Calculated properties

1. CaPbMgCl6 in P-31c: r2SCAN+rVV10 formation energy -2.13 eV atom⁻¹